Computed values

MS2 gives BeCu2GeS4 (C2, monoclinic) a hole mass (harmonic mean over directions) of 0.562 m_e.

HSE06 hybrid DFT gives the (11-20) facet of GaAl2B2As5 (R3m, rhombohedral) (3.8 Å film) a computed band gap of 1.77 eV.

GGA-PBEsol gives CrTaC2 (R-3m, rhombohedral) a lattice constant a of 3.073 Å and a lattice constant c of 14.31 Å.

rVV10 predicts that a nanosheet of Mo2S2SeTe (C2/m, monoclinic) (1 layer) (remark: doubtful) has an ionization potential of 5.20 eV.

r2SCAN meta-GGA gives In substituting for Ti in SrTiSi2O7 (Cmcm) (1 in 4) (remark: doubtful: the cell isn't fully relaxed) a computed widest gap near the Fermi level of 2.448 eV and a computed gap between filled and empty levels of 1.695 eV.

HSE06 hybrid DFT gives Au replacing Cu (3-fold site) in Ba3Cu4Sb4 (P-1, triclinic) (1 in 12) (remark: doubtful) a density of states within about 0.4 eV of the Fermi level of 0.132 states/eV per atom.

r2SCAN+rVV10 predicts that a neutral Sb-on-Se antisite in Cu3SbSe4 (P-43m) (32-atom cell, from the pure elements) has a formation energy of 1.14 eV.

r2SCAN+rVV10 gives the (001) facet of WCr (P4/nmm, tetragonal) (12.0 Å film) a density of states within about 0.2 eV of the Fermi level of 0.985 states/eV per atom.